Calculated properties

Formula	Symmetry	System	Theory	Remark	Result
cristobalite-like GeSe2	I-42d	interstitial Zn	r²SCAN+rVV10	this charge state isn't settled	distance from the Zn atom to its nearest neighbour, Se (charge +2) 2.49 Å; distance from the Zn atom to its nearest neighbour, Se (charge +1) 2.41 Å; distance from the Zn atom to its nearest neighbour, Se (charge 0) 2.43 Å
amorphous SiO2 with 4.1 OH/nm²	-	HfCl4 adsorbed on a full inhibitor layer of pivalic acid (bound by tBuCOOH + OH* → C5H9O2* + H2O; 2.8 per nm²), 1.45 nm² surface unit cell, gas-phase pressure of 10 Pa	transition-state theory on rev-vdW-DF2//r²SCAN+rVV10	not checked against measurements; one patch of a glass that a learned potential made; the slab has a lower form; with estimated vibrations	log10 of the equilibrium fractional coverage by the intact molecule, ignoring reactions (250 °C) -6.2
formation of [Ge(C6H4O7)(OH)2(H2O)]²⁻(aq) and H⁺(aq) from [Ge(C6H5O7)(OH)2(H2O)]⁻(aq)	-	ligand, in any protonation state: citrate	LC-ωPBE-D3(BJ)/SMD//B3LYP-D4 with no outer waters and a literature proton hydration energy	the same calculation in ωB97M-V/SMD missed its lab check; the method's mean absolute error on like measurements is 4.1 log units	pKa at 25 °C 8.0
Mo	Im-3m	Y_Mo at the unstable stacking fault along the 1/2[11-1] slip path on (112)	RPBE on r²SCAN geometries	not checked against measurements	segregation energy (on the site nearest the fault plane, negative if bound) -0.865 eV
adsorbate-free Cu(111)	-	C atom (bonded to 3 H and C; one of 2 alike) of intact adsorbed iPrOH, areal coverage of 1.14 per square nanometer	PBEsol ΔSCF on r²SCAN+rVV10 geometries	not checked against measurements; the hole is probably overscreened in this small cell	core-level C 1s binding-energy shift (relative to C bonded to 3 H and C in gaseous iPrOH, after adding the adsorbate-free surface's work function) -0.88 eV
the gas-phase reaction IrCl3 + H2 → IrHCl2 + HCl	-	-	transition-state theory on ωB97M-V	not checked against measurements; oxidative addition wasn't searched	log10 of the rate per molecule in s⁻¹ under 100 Pa of the co-reactant (200 °C) 0.8; log10 of the rate per molecule in s⁻¹ under 100 Pa of the co-reactant (300 °C) 1.5; log10 of the rate per molecule in s⁻¹ under 100 Pa of the co-reactant (400 °C) 2.0
self-trapped holes (a peroxide at charge +2) in amorphous Ga-Zn oxide (Ga:Zn = 1:1)	-	on atoms within a few Å of an O site at the top of the valence band, originally bonded to Zn at 1.89 Å, Zn at 1.90 Å, Zn at 1.91 Å, Fermi level at the conduction band minimum, against the perfect film	HISS	a learned potential made the glass; not checked against measurements, and a related check on crystals missed; one site in one model	formation energy (charge +2) 5.72 eV
SiCl(CH3)3 on the (110) surface of tungsten	-	-	optB88-vdW//rev-vdW-DF2	the same calculation in rev-vdW-DF2 missed its lab check on binding energies	harmonic free energy of adsorption at 10 Pa (200 °C) 0.44 eV; harmonic free energy of adsorption at 10 Pa (300 °C) 0.67 eV; harmonic free energy of adsorption at 10 Pa (400 °C) 0.90 eV
first transition state in the aqueous cleavage of the Si-O bond of Si(OCH2CH3)3-OCH2CH3 by water	-	3 further explicit waters, in pure water, associative path; at this point: Si-O forms and 3 H transfers	ωB97M-V/SMD//B3LYP-D4	-	Si-O Wiberg bond order (bond to the leaving group) 0.55; intrinsic atomic orbital charge on the central Si 1.84 e; intrinsic atomic orbital charge on the leaving O -0.73 e; Si-O Wiberg bond order (forming bond) 0.56
Si-doped polar orthorhombic HfO2 (Pca2₁) with Si on 6.25% of cation sites	-	ε_biax = 0%, (111) film, one Hf30Si2O64 SQS, monodomain, axes: 1 long, 3 along P (P = 0 in fluorite)	LDA	not checked against measurements	piezoelectric constant e33 -1.89 C/m²; piezoelectric constant e31 -2.05 C/m²; piezoelectric constant e32 -1.61 C/m²; piezoelectric constant e15 -0.46 C/m²; piezoelectric constant e24 0.95 C/m²
(111) face of TiN with NH filling all positions of the missing next nitrogen layer	-	Cl atom (in Cl3Ti; bonded to Ti; accepting an H bond from N; Cl-Ti 2.31 Å; one of 2 alike) of the adsorbed product of the step N-H* + TiCl4 → N-TiCl3* + HCl, areal coverage of 1.08 per square nanometer	PBEsol ΔSCF on r²SCAN+rVV10 geometries	not checked against measurements; an idealized termination; the product may have lower forms	core-level Cl 2p3/2 binding-energy shift (relative to Cl bonded to Ti in gaseous TiCl4, after adding the adsorbate-free surface's work function) -5.54 eV
wurtzite Al0.75Sc0.25N with Zr on 6.25% of the cation sites and compensating vacancies on 2.08% of the cation sites	-	(0001) film at 0% biaxial strain, one quasi-random Al32Sc12Zr3N48 cell	r²SCAN+rVV10	-	effective coordination number of N 3.7; mean bond length of N 1.943 Å
amorphous-phase InGaZnO4	-	O atom (bonded to 3 In; 3.44 Å from the defect) at an O vacancy (charge 0; the missing O was bonded to 3 In and 1 Zn; nearest metals Zn at 1.6 Å, In at 1.6 Å, In at 2.3 Å, In at 2.5 Å and Ga at 3.6 Å)	HSE06 on r²SCAN geometries	such values missed their lab check; a learned potential made the glass	quadrupole coupling C_Q of ¹⁷O 4.99 MHz
bulk Al2O3	R-3c	etch reaction 1/2 Al2O3(s) + 3 HCl(g) + NH3(g) → AlCl3(NH3)(g) + 1.5 H2O(g)	RPBE//r²SCAN+rVV10	only r2SCAN+rVV10 has a lab check's verdict	overall reaction energy per atom removed -0.89 eV
CoSi2(111) without adsorbates, its outer trilayer consisting of one Co plane between two Si planes	-	C atom (in C2H5; bonded to 2 H and C, and to Si of the surface) of reacted GaEt3 (split into C4H10Ga (on Co and Si) and C2H5 (on Si)), areal coverage of 0.91 per square nanometer	PBEsol ΔSCF on r²SCAN+rVV10 geometries	its lab check passed, but had no case like this; other products may be lower	core-level C 1s binding energy (from the Fermi level, calibrated to one measured line) 283.43 eV
diamond cubic Si	Fd-3m	Co on Si's site, neutral, 1 unpaired electron	HSE06 (partly with r²SCAN force constants) + T-matrix	not checked against measurements; leaves out scattering by the defect's spin or reorientation; rough, as its electronic state depends on the k-points	resonant phonon-scattering frequency 2.0 THz
(01-12) facet of InF3	-	ligand transfer F* + Hacac → acac* + HF, which hands acac to a top In atom (originally bonded to 6 F), surface area of 1.17 nm² per cell	r²SCAN+rVV10	-	Bader charge of the reacting F atom at the transition state -0.75 e; Bader charge of the reacting H atom at the transition state 0.76 e
Ta(NH)Cl4(ads) → Ta(NH)Cl3(ads) + Cl(ads) on ε-TaN(10-11) (N termination)	-	-	rev-vdW-DF2	this method missed its lab check; a bond is so stretched that an adsorbate may be little more than its pieces; the path may not begin at the reactant's pose	activation barrier from the adsorbed reactant 0.05 eV
gaseous SiF3(NCO)	-	name: trifluoro(isocyanato)silane	ωB97M-V//ωB97X-D3(BJ)	-	C 2p share of the extra electron's orbital in the relaxed anion 28 %; O 2p share of the extra electron's orbital in the relaxed anion 22 %; N 2p share of the extra electron's orbital in the relaxed anion 20 %; C 2s share of the extra electron's orbital in the relaxed anion 16 %; share of the extra electron's orbital in the relaxed anion that lies outside the free atoms' occupied shells 12 %; root-mean-square radius of the extra electron's orbital in the relaxed anion 1.6 Å
ferroelectric o-phase (Pca21) Hf0.5Zr0.5O2 (111) layer between two grounded Ru (0001) contacts	-	6 cation planes thick, ordered alloy, hcp Ru strained to fit the film, abrupt single-domain model, polarization counted from cubic fluorite, with Nb in place of all the outermost cations and 1/2 O added for each outermost cation at its top interface, at the bottom electrode	RPBE on r²SCAN+rVV10 geometries	the same calculation in r2SCAN+rVV10 missed its lab check; includes any change in the interface's bonding	change in the electron barrier on polarization switching (pointing away from the electrode minus toward it) -0.11 eV
aqueous conversion of [Ti(NH3)(H2O)5]³⁺ (octahedral, doublet) to [Ti(NH3)(H2O)6]³⁺ (pentagonal bipyramidal, doublet)	-	water gained or lost referenced to the liquid	ωB97M-V/SMD//B3LYP-D4 with no outer waters	not checked against measurements	standard Gibbs energy change at 25 °C 24.0 kJ/mol
the reaction SiCl* → Cl* + Si* on Mo/Si-terminated tetragonal MoSi2(110)	-	-	optB88-vdW//rev-vdW-DF2	the same calculation in rev-vdW-DF2 missed its lab check; an earlier saddle may be higher	activation barrier from the adsorbed reactant 0.02 eV
tetragonal Hf0.5Zr0.5O2 in P42/nmc with Ca at 3.12% of the cation sites, compensating O vacancies at 1.56% and non-compensating O vacancies at 3.12% of the O sites	-	fully relaxed, single Zr16Hf15CaO61 SQS	r²SCAN+rVV10	-	mean Born effective charge of Ca 2.52 e; mean Born effective charge of Hf 5.35 e; mean Born effective charge of Zr 5.11 e; mean Born effective charge of O -2.70 e
amorphous Ga2O3	-	O atom (bonded to 3 Ga at 1.90 to 1.95 Å), defect-free, quenched sample 3	HSE06 on r²SCAN geometries	such values missed their lab check; a learned potential made the glass	quadrupole coupling C_Q of ¹⁷O 5.87 MHz
H-terminated Si(001)-(2×1) with a subsurface Ge neighbour (one atom, just below the reaction site)	-	reaction SiH4(g) + H* → SiH3* + H2(g) (exchange with a surface group; the molecule's Si atom gives one of its own H atoms to the leaving group, and takes the surface's) at a surface Si atom, A = 2.36 nm² per surface cell	transition-state theory on ωB97M-V//r²SCAN+rVV10	not checked against measurements; a lower path may exist	log10 of the rate of crossing the barrier in s⁻¹ (from the gas at 1 Torr, per free site, 400 °C) -11.8; log10 of the rate of crossing the barrier in s⁻¹ (from the gas at 1 Torr, per free site, 600 °C) -7.7; log10 of the rate of crossing the barrier in s⁻¹ (from the gas at 1 Torr, per free site, 800 °C) -5.1; log10 of the rate of crossing the barrier in s⁻¹ (from the gas at 1 Torr, per free site, 1000 °C) -3.3; log10 of the rate constant of crossing the barrier in s⁻¹ (from the adsorbed state, 400 °C) -4.7; log10 of the rate constant of crossing the barrier in s⁻¹ (from the adsorbed state, 600 °C) -0.4
non-crystalline In–Ga–Zn oxide with [In]:[Ga]:[Zn] = 1:3:2	-	O atom (bonded to 1 In, 2 Ga and 1 Zn; 3.99 Å from the defect) at interstitial H (charge +1; as a hydroxyl; nearest metals Zn at 2.4 Å, In at 2.5 Å, In at 2.8 Å, Ga at 2.9 Å and Zn at 2.9 Å)	r²SCAN	not checked against measurements; a learned potential made the glass; without the cell's charged background, about 0.2 eV higher per unit of positive charge; with the core hole its sign may differ	initial-state O 1s binding-energy shift (relative to its element's mean in the defect-free film) 0.40 eV; initial-state O 1s binding-energy shift (relative to the same atom without the defect) 0.33 eV
the aqueous equilibrium [Cu(H2O)6]²⁺ + C2H4NO2⁻ ⇌ [Cu(C2H4NO2)(H2O)3]⁺ + 3 H2O	-	ligand, in any protonation state: acetohydroxamate	PBE0-D3(BJ)/SMD//B3LYP-D4 with no outer waters	the same calculation in ωB97M-V/SMD missed its lab check; the method's mean absolute error on like measurements is 8.8 log units	log10 of the binding constant at 25 °C 22.7
Ni	Fm-3m	O trapped at a vacancy, ferromagnetic, O next to 4 Ni, including the vacancy's formation, O taken from H2O with release of H2	PBEsol on rescaled RPBE geometries	not checked against measurements	solution energy (without zero-point energy) 3.41 eV; solution energy (with zero-point energy from RPBE) 3.17 eV
Ru2Si	Pnma	orientation-averaged, single crystal, diffuse surface scattering (p = 0)	r²SCAN + a Boltzmann size-effect model	not checked against measurements; its bulk resistivity comes from a calculation that missed its lab check	square-wire resistivity at 295 K (5 nm wide) 70.3 μΩ cm; square-wire resistivity at 295 K (10 nm wide) 56.3 μΩ cm; square-wire resistivity at 295 K (20 nm wide) 49.5 μΩ cm; square-wire resistivity at 295 K (50 nm wide) 45.6 μΩ cm
amorphous HfO2 with 6.7 OH per nm²	-	reaction MoO2Br2 → MoO2Br* + Br*, 1.19 nm² cell	ωB97M-V//r²SCAN+rVV10	not checked against measurements; one patch of a glass that a learned potential made; other bonds change too	reaction energy (from the separated reactants to the adsorbed products) -1.82 eV
Cl⁻ formation from gaseous SiOClBr by electron-induced ion-pair dissociation, leaving SiOBr⁺	-	-	B2GP-PLYP-D3(BJ)//ωB97X-D3(BJ)	not checked against measurements	thermochemical threshold energy at 0 K 9.68 eV
non-crystalline In–Ga–Zn oxide with [In]:[Ga]:[Zn] = 3:1:1	-	O atom (neighbours In at 2.02 Å (which has 5 O), In at 2.06 Å (6 O), In at 2.09 Å (6 O)), undefected host, quenched structure no. 4, broadening width 1 eV, energies corrected to reproduce the experimental peak in ZnO	r²SCAN with a full core hole	not checked against measurements; a learned potential made the glass	peak cross-section of the O K-edge absorption (1st of 3 peaks) 1.04 Mb; peak cross-section of the O K-edge absorption (2nd of 3 peaks) 0.57 Mb; peak cross-section of the O K-edge absorption (3rd of 3 peaks) 0.58 Mb